Mg$_{2}$Ti$_{3}$O$_{8}$ (C2/m), (100) facet, 9.7 Å thick | DFT (PBEsol) | conduction band minimum below the vacuum level: 3.11 eV
corundum-type indium(III) oxide, (0001) facet, 9.7 Å thick | PBE+D3 | conduction band minimum below the vacuum level: 5.11 eV [expt.: In2O3 (Ia-3): electron affinity 4.5 eV]
ferroelectric LiNbO3 (R3c), (11-20) surface, 5.1 Å film | HSE06@PBE | conduction band minimum below the vacuum level: 1.99 eV [expt.: LiNbO3 (R3c): electron affinity 1.5 eV]
Ba$_{2}$SnO$_{4}$ (barium orthostannate) (I4/mmm), (001) facet, 13.4 Å thick | HSE06@PBE | conduction band minimum below the vacuum level: 1.20 eV